Computed values

- trigonal MoSSe (space group P-3m1): GFN1-xTB (tight binding) (remark: doubtful: it relaxed to a cell whose proportions differ from the given one's by over 8%) shear modulus (Hill average) 22.70 GPa, Young's modulus (Hill average) 58.77 GPa, elastic constant C11 135.8 GPa, elastic constant C12 35.77 GPa, elastic constant C13 10.57 GPa
- hexagonal Co5Cu3 (space group P-6m2): PET-OMat-S (machine-learned potential) shear modulus (Hill average) 72.75 GPa, Young's modulus (Hill average) 190.6 GPa, elastic constant C11 281.8 GPa, elastic constant C12 134.1 GPa, elastic constant C13 91.22 GPa, elastic constant C33 306.5 GPa
- wurtzite AlSb: MACE-MPA-0+D3(BJ) (machine-learned potential) shear modulus (Hill average) 24.45 GPa, Young's modulus (Hill average) 64.47 GPa, elastic constant C11 93.81 GPa, elastic constant C12 47.43 GPa, elastic constant C13 37.25 GPa, elastic constant C33 100.5 GPa; vs expt.: AlSb (F-43m): shear modulus = 33 GPa (polycrystal, 298 K), Young's modulus = 83 GPa (polycrystal, 298 K)
- orthorhombic ordered In0.75Ga0.25P0.75Sb0.25 (space group Pmm2): DFT (PBEsol) (remark: doubtful) shear modulus (Hill average) 30.91 GPa, Young's modulus (Hill average) 79.30 GPa, Poisson's ratio (Hill average) 0.283, Vickers hardness (empirical estimate) 4.667 GPa, longitudinal speed of sound in a polycrystal 4.504 km/s, transverse speed of sound in a polycrystal 2.478 km/s